{"compound": "otherwise H-covered Si(110)", "system": "band of the Si-H stretch of SiH bonded to three Si (mixed with the Ge-H stretch of GeH3 bonded to Si; 2 modes per cell) at the reacting site before the step GeH3* → GeH* + H2(g) (at two bonded surface atoms (Si-GeH3 and Si-H)), 1.3 nm² cell", "method": "rev-vdW-DF2", "remark": "not checked against measurements", "I_IR per cell (E ⊥ surface) [km/mol]": 6.7}